Ca$_4$OP$_2$ (space group I4/mmm, #139), (100) face, thickness t = 11.3 Å by PBEsol0 → electron affinity 2.2 eV